Formula & Space group & System & Theory & Remark & Result \\
\hline
Ga_i in amorphous HfO2 & - & charge q = +2, E_F − E_VBM = E_g/2, mean of the per-cell minimum-energy sites & r2SCAN+rVV10 on r2SCAN geometries & not checked against measurements; a learned potential made the glass; charge or spin leaves the guest in some cells & dissolution energy relative to bulk Ga 0.29 eV; solution energy relative to a free Ga atom -2.74 eV \\
amorphous 3:2:1 indium-gallium-zinc oxide & - & O atom (bonded to 2 In and 1 Ga; 3.16 Å from the defect) at an O vacancy holding one H (charge +1; as H on metal; the missing O was bonded to 3 In and 1 Ga; nearest metals In at 2.1 Å, In at 2.3 Å, In at 2.3 Å, Ga at 2.4 Å and Ga at 3.7 Å) & r2SCAN & not checked against measurements; a learned potential made the glass; without the cell's charged background, about 0.2 eV higher per unit of positive charge; with the core hole its sign may differ & O 1s binding energy shift in the initial-state approximation, relative to the O mean in the pristine film -0.47 eV; initial-state chemical shift of the O 1s XPS binding energy from the same atom's defect-free value 0.15 eV \\
aqueous conversion of [Zr(C7H4O3)(H2O)6]²⁺ (square antiprismatic, singlet, ligand bound by 1 carboxyl O and 1 phenolic O) to [Zr(C7H5O3)(OH)(H2O)5]²⁺ (dodecahedral, singlet, ligand bound by 2 carboxyl O, protonated at phenolic O) & - & balanced by liquid water; ligand, in any protonation state: salicylate & ωB97M-V/SMD//B3LYP-D4 with no outer waters & not checked against measurements & standard ΔG at 25 °C 7.1 kJ/mol \\
zinc-blende gallium monoarsenide & - & gallium–vacancy complex (Ga_As–v_As), charge +2, spin 1/2, about Cs symmetry, nucleus: Ga with 4 Ga at 2.35 to 2.46 Å, part of the defect and with the most spin & r2SCAN on HSE06 geometries & probably depends on the cell's size & Voronoi spin population of the atom 0.204 electrons \\
monoclinic hafnium(IV) oxide & P21/c, no. 14 & aluminum–silicon complex (Al_Hf–Si_Hf), ground-state structure at each charge state q & HSE06 & not checked against measurements & change in defect formation energy at -1.5% volumetric strain under hydrostatic deformation, charge state -1, Fermi level at the VBM -87 meV; change in defect formation energy at +1.5% volumetric strain under hydrostatic deformation, charge state -1, Fermi level at the VBM 98 meV; formation enthalpy change of the defect in charge state -1 with -2% equibiaxial strain in the (001) plane, Fermi energy at the valence-band edge -694 meV; formation enthalpy change of the defect in charge state -1 with +2% equibiaxial strain in the (001) plane, Fermi energy at the valence-band edge 427 meV; ΔE_f (q = -1, E_F = E_VBM) at -1% strain under uniaxial stress along [100] -75 meV; ΔE_f (q = -1, E_F = E_VBM) at +1% strain under uniaxial stress along [100] 80 meV \\
Aurivillius-phase strontium bismuth tantalum oxide & Cmc21, no. 36 & substitutional iridium impurity at the tantalum site & r2SCAN with HSE06 band edges & - & ZPL position for hole capture by a center of charge -1 2.13 eV; Franck–Condon shift for hole capture at charge -1 0.77 eV; mean phonon energy E_ph for capture of a hole by the -1 charge state 69 meV; lower-bound Huang-Rhys factor for capture of a hole by the defect with charge -1 11.2; classical barrier for nonradiative hole capture in charge state -1 0.60 eV; photoluminescence linewidth at room temperature for recombination of a valence-band hole with the defect in charge state -1 0.58 eV \\
ordered In0.5Al0.5P & P-4m2, no. 115 & substitutional chromium impurity at the aluminum site & r2SCAN with HSE06 band edges & less sure for a partly filled d or f shell; this method missed its lab check & (+/0) defect level above the top of the valence band 0.49 eV; donor ionization energy (+/0) 1.78 eV; acceptor ionization energy (0/-) 1.17 eV; (0/-) defect level below the bottom of the conduction band 1.09 eV \\
hydroxylated monoclinic ZrO2(001), with 7.5 bridging OH per nm² & - & band of the Si-O stretch of O bonded to Si and two Zr (mixed with the skeletal bend at Si bonded to three C and O; one mode per cell) at the reacting site after the step O-H* + SiMe3(NMe2) → O-SiMe3* + HNMe2, 1.1 nm² cell & PBEsol & not checked against measurements; the product may have lower forms & out-of-plane IR intensity per cell 200 km/mol \\
rutile germanium(IV) oxide & P42/mnm, no. 136 & interstitial titanium, at the global minimum of its migration energy profile & r2SCAN & not checked against measurements & lowest principal value of the defect elastic dipole, q = +2, Fermi energy at the valence-band maximum (expansion positive) 33.1 eV; P_2 (principal elastic dipole components ordered P_1 ≤ P_2 ≤ P_3, positive = expansive), q = +2, E_F = E_VBM 45.7 eV; highest principal component of the elastic dipole tensor, P_max (charge state +2, Fermi level at the valence band maximum, positive for expansion of the host) 46.7 eV \\
Si on Ga's site with added H near the interface of Al2O3 on cation-terminated In0.5Ga0.5As(001) & - & depth 3.7 Å in In0.5Ga0.5As from interface 1, upper cation-terminated In0.5Ga0.5As(001)/Al2O3 interface & r2SCAN & one site in one model; the passivant doesn't stay bonded at the defect; includes a wider rearrangement of the stack; the same calculation in HSE06 missed its lab check & +2/0 CTL relative to the In0.5Ga0.5As VBM 0.19 eV \\
the second transition state in the aqueous cleavage of the Si-Si bond of SiF3-Si(SiH3)2GeH3 (a cluster model of SiGe) by HF & - & 3 further explicit waters, etchant at 1 mol/L, associative path; at this point: Si-O forms & B3LYP-D4/C-PCM & - & r(Si–Si_leaving) 2.372 angstrom; imaginary-mode frequency ν_i (magnitude) 58 cm⁻¹; silicon–oxygen separation along the forming bond 2.749 angstrom; angle between the forming bond and the leaving-group bond 85 deg \\
amorphous 1:3:6 indium-gallium-zinc oxide & - & Zn atom (bonded to 4 O at 1.90 to 2.01 Å), undefected host, quenched structure no. 6 & HSE06 on r2SCAN geometries & such values missed their lab check; a learned potential made the glass & ⁶⁷Zn C_Q 19.8 MHz \\
gas-phase dissociation CoCp(CO)(NMe3)⁺ → CoCp(NMe3)⁺ + CO & - & - & ωB97M-V//ωB97X-D3(BJ) & not checked against measurements & D(0 K) 0.93 eV \\
amorphous InGaZnO4 with 6.9 OH per nm² & - & band of the bend of OH bonded to Ga and In (the lower in wavenumber of 2 such; one mode per cell) at the reacting site before the step O-H* + O-SiH3* → (O)2SiH2* + H2 (earlier: SiH3(NiPr2) binds at O-H and loses NiPr2 as HNiPr2), 1.2 nm² cell & rev-vdW-DF2 & not checked against measurements; one small patch, and a learned potential made the glass; less sure, as it couples to atoms that were held & out-of-plane IR intensity per cell 9.2 km/mol \\
the fifth transition state in the aqueous cleavage of the Ge-O bond of GeF3-OSi(OH)3 (a cluster model of a silicate of Ge) by water & - & 3 further explicit waters, in pure water, associative path; at this point: Ge-O breaks and H transfer & ωB97M-V/SMD//B3LYP-D4 & - & Wiberg bond order between the central Ge and the leaving O 0.08; charge of the central Ge in Knizia's intrinsic atomic orbital scheme 1.85 e; q_IAO(leaving O) -0.88 e \\
one P atom on isolated single-layer h-BN with a tetravacancy (N + 3 nearest neighbours) whose 6 rim atoms are O-substituted & - & activated complex for permeation & RPBE-D3(0) on r2SCAN+rVV10 geometries & - & total spin magnetic moment 1 μB \\
α-cristobalite SiO2(101) with 4.9 single silanols per nm² & - & band of the Si-O stretch of O bonded to Hf and Si (mixed with the umbrella of SiH3 bonded to O; antisymmetric Hf-O stretch of O bonded to Hf and Si; the lower in wavenumber of 2 such; one mode per cell) at the reacting site after the step Hf-O-H* + SiH3(NiPr2) → Hf-O-SiH3* + HNiPr2 (earlier: HfCl4 binds at O-H and loses Cl as HCl, then H2O replaces the grafted group's Cl with OH, releasing HCl (three times)), 1.6 nm² cell & r2SCAN+rVV10 & not checked against measurements; the product may have lower forms & out-of-plane IR intensity per cell 360 km/mol \\
ordered Ga0.25Al0.75P & P-43m, no. 215 & substitutional lead impurity at the aluminum site, ordered alloy & DD-RSH-CAM & a lower state may be missing; this method missed its lab check on levels & photoluminescence linewidth at room temperature for recombination of a valence-band hole with the defect in charge state 0 0.29 eV \\
amorphous 1:1:2 indium-gallium-zinc oxide & - & O atom (bonded to 2 In and 1 Ga; 3.96 Å from the defect) at interstitial H (charge -1; as a hydroxyl; nearest metals Zn at 2.5 Å, Zn at 2.6 Å, Ga at 2.7 Å, In at 2.9 Å and Zn at 3.0 Å) & HSE06 on r2SCAN geometries & such values missed their lab check; a learned potential made the glass; metals trap two of the electrons, and in HSE06 such forms are almost never as stable as charge +1; includes a lasting rearrangement of the glass & ¹⁷O quadrupole coupling C_Q (eQV_zz/h) 4.28 MHz \\
the reaction Ir(MeCp)(cod)* → Ir(MeCp)* + cod* on Ir(211) precovered with 1.1 (MeCp) per nm² & - & 1.82 nm² cell, cod: 1,5-cyclooctadiene & harmonic transition-state theory on r2SCAN+rVV10//rev-vdW-DF2 & the same calculation in rev-vdW-DF2 missed its lab check on clean surfaces' barriers; DFT didn't follow the whole path; may be too fast, as any rise to the separated fragments isn't counted & log10(s_r) at 300 °C, with s_r the reactive sticking coefficient without blocking by the layer 0.0 \\
OH2 substituting for Se in freestanding monolayer 2H-WSe2 & - & - & rev-vdW-DF2 & the same atoms are lower as another defect; a lower bound, as the guest's own compounds aren't counted; not checked against measurements & formation energy in the neutral charge state in the W-rich limit, with O and H referenced to gas-phase O2 and H2, respectively -0.69 eV; formation energy in the neutral charge state in the Se-rich limit, with O and H referenced to gas-phase O2 and H2, respectively 0.05 eV \\
reaction Ru(tmm)(CO)3* → Ru(tmm)(CO)2* + CO* on Ru(0001) precovered with 7.5 CO per nm² & - & 1.59 nm² cell, tmm: trimethylenemethane & RPBE//rev-vdW-DF2 & an earlier saddle may be higher & transition-state energy relative to the gas-phase reactant 1.48 eV \\
cobalt-containing Σ = 3 (111)[1-10] symmetrical tilt (coherent twin) boundary in face-centred cubic Rh & - & sitting substitutionally on Rh positions, solute excess counted as 5.33 solute atoms per nm² & PBEsol + Landauer transport & the same calculation in r2SCAN missed its lab check on pure metals' clean boundaries; what a magnetic solute adds depends strongly on the functional; may not be converged & specific resistance for spin-up electrons 0.591 fΩ m²; RA of the spin-down channel alone 0.344 fΩ m² \\
ZnO:Pb (P63mc, [Pb] = 1.2×10²¹ cm⁻³, 2.78% of Zn sites) & - & periodic dopants in charge state q = 0, undoped lattice parameters from r2SCAN, w/o SOC & LAK on r2SCAN geometries & not checked against measurements & CB velocity ratio (doped/undoped, corrected for zone folding, at the E_F expected for 1 e⁻ per dopant) 0.93; spectral weight of the unfolded conduction band at the level corresponding to one electron per dopant 81 %; proportion of conduction-band wavefunction weight on Pb sites at E_F assuming one electron per dopant 3.3 %; pre-doping CB weight on the replaced atom at E_F for 1 e⁻ per dopant 1.2 % \\
a C dangling bond (backed by three Si) with B in place of the C near the interface of SiO2 on the polar faces of 4H-SiC & - & 1.0 Å into the 4H-SiC from interface 2, the C face, (000-1), of 4H-SiC against SiO2 & HSE06 & one site in one model & total spin magnetization in charge state -2 0.00 μB; closest-neighbor bond length of the B atom, to Si, charge state -2 1.875 angstrom; IAO-based partial atomic charge on B at total charge -2 -1.22 e \\
dissociation of adsorbed AlBrCl into AlCl* and Br* on Al-terminated ZrAl3(110) (D0₂₃ structure) & - & - & r2SCAN+rVV10//rev-vdW-DF2 & this method puts whole depositions too far uphill & surface reaction energy ΔE, each adsorbate in its own cell -0.01 eV \\
bare bixbyite In2O3(111) & - & surface In atom (bonded to 5 O, and to F of the adsorbate; 0.8 Å below the adsorbate-free surface's top heavy atom; one of 2 alike) beside reacted F2 (split into 2 × F (on In)), coverage 0.56 per nm² & r2SCAN ΔSCF on r2SCAN+rVV10 geometries & its lab check passed, but had no case like this; its calibration, in a metal, may not carry over; other products may be lower & In 3d5/2 BE (vs. E_vac of the adsorbate-free surface, one-point calibration to experiment) 449.31 eV \\
interstitial oxygen in an m-HfO2(010) stack contacted on both sides by TiN(001) electrodes, with an O excess of 3.7 nm⁻² & - & in monoclinic HfO2, 6.7 Å from the outermost electrode plane at interface 1, 9.4×10¹³ cm⁻² & r2SCAN & one site in one model; a lone defect's would differ; only one void was searched; not checked against measurements & defect formation energy for electrons exchanged with the electrode Fermi level, with respect to O2 molecules -0.97 eV \\
an O vacancy near the interface of ZrO2/SiO2 on Si(001) & - & 4.7 Å into the amorphous ZrO2 from interface 3, the second interface of SiO2 with ZrO2, at a site bonded to 3 Zr & TASK & one site in one model; a metastable level in HSE06; the same calculation in HSE06 missed its lab check & +1/0 trap level above the silicon valence band edge 0.47 eV \\
Mo-for-Si substitutional defect at the coincidence heterointerface between C54 TiSi2(001) and Si-terminated 3C-SiC(111) & - & one solute in every 0.59 nm², 3:7 surface cells coincident, 10.7° twist, SiC lattice strained by 1.6% and 1%, axes ordered from a (shortest) to c (longest) & PBEsol & the same calculation in r2SCAN missed its lab check; an idealized interface, with no sites tried inside the SiC; includes a transfer of charge that parted faces wouldn't have & ΔW_sep per solute atom (Rice-Wang), solute on the SiC fracture surface, negative for embrittlement 2.98 eV \\
Si2N2O & Cmc21 & Al on Si's site next to F on O's site, charge 0, atom: Al with 3 N at 1.79 to 1.80 Å and 1 F at 1.83 Å, part of the defect & r2SCAN & - & net Bader charge on Al in the ground state 2.44 e \\
an O vacancy with added 2 F near the interface of monoclinic HfO2(001) on amorphous SiO2 & - & 2.5 Å into the monoclinic HfO2 from interface 1 & HSE06 & one site in one model; not checked against measurements & binding energy (positive if bound) relative to 2 separate atoms of interstitial F 3.4 Å into the monoclinic HfO2 (Fermi level at the VBM of monoclinic HfO2) 7.24 eV; binding energy (positive if bound) relative to 2 separate atoms of interstitial F 3.4 Å into the monoclinic HfO2 (Fermi level at mid-gap of monoclinic HfO2) 5.27 eV; binding energy (positive if bound) relative to 2 separate atoms of interstitial F 3.4 Å into the monoclinic HfO2 (Fermi level at the CBM of monoclinic HfO2) 0.19 eV \\